DFT results

compound  symmetry  system  theory  volume per atom [Å³ per atom]
indium gallium cadmium oxide InGaCdO4  R3m  -  optB88-vdW  13.3
indium aluminum sulfide InAlS3  R3c  (0001) in-plane biaxial strain of -1%  DFT (PBEsol)  19.0